Simulation summary

Compound  Case  Method  Remark  Result
free-standing (-111) slab of monoclinic (P21/c) HfO2 with 6 cation layers  with 2 H2O taken up on each face, doped with 2 Y for Hf and 1 O vacancy per 44 Å² cell, dopants in the middle layers  PBEsol on r2SCAN+rVV10 geometries  not checked against measurements  solution energy E_sol with respect to C-type Y2O3 and monoclinic HfO2 0.746 eV per Y
a free-standing (0001) film of 7 cation layers cut from wurtzite (P63mc) AlN  2×2 cell, with 3 × (OH⁻ added on the positive face and H⁺ added on the negative face), doped with 1 Y for Al per 33 Å² cell, dopants in the middle layers  PBEsol on r2SCAN+rVV10 geometries  not checked against measurements  solution energy (taking up rock-salt YN and giving off wurtzite AlN) 2.458 eV per Y
self-standing CeO2(111) film of 6 cationic layers derived from the bulk Fm-3m fluorite structure  1×2 cell, bare, doped with 2 Y for Ce and 1 O vacancy per 102 Å² cell, dopants in the outermost cation layer  PBEsol on r2SCAN+rVV10 geometries  not checked against measurements  solution energy (taking up bixbyite Y2O3 and giving off fluorite CeO2) 0.287 eV per Y; change in E_vac(dopant side) − E_vac(far side) due to doping -0.30 eV